{"formula": "a-InGaZnO (In:Ga:Zn = 1:1:4)", "case": "O atom (bonded to 1 In and 3 Zn; 2.91 Å from the defect) at interstitial H (charge +1; as a hydroxyl; nearest metals Ga at 2.5 Å, Zn at 2.5 Å, Zn at 2.5 Å, Zn at 2.6 Å and Zn at 2.9 Å)", "xc": "HSE06 on r2SCAN geometries", "remark": "such values missed their lab check; a learned potential made the glass", "nuclear quadrupole coupling constant C_Q of ¹⁷O [MHz]": 1.58}
{"formula": "a-InGaZnO (In:Ga:Zn = 1:3:2)", "case": "O atom (bonded to 3 Ga; 2.98 Å from the defect) at an O vacancy (charge 0; the missing O was bonded to 3 Ga; nearest metals Ga at 1.4 Å, Ga at 1.7 Å, Ga at 1.9 Å, Zn at 3.5 Å and Zn at 3.5 Å)", "xc": "r2SCAN meta-GGA", "remark": "such values missed their lab check; a learned potential made the glass", "nuclear quadrupole coupling constant C_Q of ¹⁷O [MHz]": 5.80, "EFG asymmetry parameter η": 0.54}
{"formula": "amorphous InGaZnO4", "case": "O atom (bonded to 1 In and 2 Ga; 3.00 Å from the defect) at an O vacancy holding one H (charge +1; as H on metal; the missing O was bonded to 1 Ga and 3 Zn; nearest metals Zn at 1.8 Å, Zn at 1.9 Å, Zn at 2.6 Å, Ga at 3.0 Å and In at 3.4 Å)", "xc": "LAK on r2SCAN geometries", "remark": "such values missed their lab check; a learned potential made the glass", "nuclear quadrupole coupling constant C_Q of ¹⁷O [MHz]": 5.60}
{"formula": "amorphous In-Ga oxide (In:Ga = 1:2)", "case": "O atom (bonded to 1 In and 2 Ga; 3.06 Å from the defect) at interstitial H (charge -1; as a hydroxyl; nearest metals Ga at 2.3 Å, Ga at 2.5 Å, In at 2.7 Å, Ga at 2.9 Å and In at 3.1 Å)", "xc": "HSE06 on r2SCAN geometries", "remark": "such values missed their lab check; a learned potential made the glass; metals trap two of the electrons, and in HSE06 such forms are almost never as stable as charge +1", "nuclear quadrupole coupling constant C_Q of ¹⁷O [MHz]": 5.32}